Simulation summary

According to r²SCAN+rVV10, atomic H adsorbed on α-cristobalite SiO2(101) with 4.9 Cl per nm² (coverage 0.61 per nm²) has a nearest nonbonded approach of adsorbate H to surface Cl of 3.22 Å. According to r²SCAN+rVV10, SiMe3(NHSiMe3) adsorbed on Si(100)-(2×1), with one Cl on each dimer atom (not dissociated, surface concentration 0.85E14 cm-2) has a nearest nonbonded approach of adsorbate H to surface Cl of 2.99 Å. At the r²SCAN+rVV10 level, C$_{2}$H$_{4}$/Cl/Si$_{0.5}$Ge$_{0.5}$(100)-(2×1) with 1 ML Cl, i.e. one Cl per surface dimer atom (not dissociated, surface concentration 0.82E14 cm-2) (remark: one random arrangement of the alloy; at best metastable, as a reacted form is lower in r2SCAN+rVV10) shows a nearest nonbonded approach of adsorbate H to surface Cl of 3.01 Å, a largest change in C-H bond length on adsorption of 0.001 Å and a largest change in C-C bond length on adsorption of 0.000 Å. According to r²SCAN+rVV10, SiMe4 adsorbed on Ge(100)-(2×1), with one Cl on each dimer atom (not dissociated, surface concentration 0.78E14 cm-2) has a nearest nonbonded approach of adsorbate H to surface Cl of 2.92 Å. According to r²SCAN+rVV10, H$_{2}$S on β-Si$_{3}$N$_{4}$(0001) with 6.0 Cl and 6.0 NH per nm² (not dissociated, surface concentration 0.67E14 cm-2) has a nearest nonbonded approach of adsorbate H to surface Cl of 2.85 Å and a largest change in S-H bond length on adsorption of 0.001 Å.